Simulation summary

paraelectric lithium metaniobate by SevenNet-l3i5 (machine-learned potential) → bulk modulus 142 GPa; vs lab value: LiNbO3 (trigonal, R3c): bulk modulus 114.9 GPa (single crystal, 293 K, Hill average of single-crystal constants, adiabatic, resonance)
CsSrI3 (cesium strontium iodide) (Pm-3m, no. 221) by GGA-PBEsol → bulk modulus 15 GPa
Al2 As3 Ga2 Sb1 (Cm, no. 8) by GFN1-xTB (tight binding) → bulk modulus 60 GPa
BC8 germanium by GGA-PBEsol → bulk modulus 66 GPa; vs lab value: Ge (Fd-3m): bulk modulus 77 GPa (298 K)
C4 Cs4 Pd1 Pt1 (P-3m1, no. 164) by PET-OMat-S (machine-learned potential) → bulk modulus 31 GPa
Ge1 Mo1 Ni1 Si1 (P21/m, no. 11) by PET-OMat-S (machine-learned potential) → bulk modulus 155 GPa
Ti2 W3 (C2/m, no. 12) by PET-MAD-S 1.6 (machine-learned potential) → bulk modulus 191 GPa
MgIn2HfO6 (P-3m1) by MACE-MPA-0 (machine-learned potential) → bulk modulus 149 GPa
As1 Bi1 Mn1 Sr1 (I4/mmm, no. 139) by PET-OMat-S (machine-learned potential) → bulk modulus 16 GPa
C3 Nb2 Ti1 (P-3m1, no. 164) by PET-MAD-S 1.6 (machine-learned potential) → bulk modulus 240 GPa
Ba2TiPbO6 (Fm-3m) by DFT-LDA → bulk modulus 160 GPa
Cd1 La4 O1 S6 (P63mc, no. 186) by r²SCAN → bulk modulus 74 GPa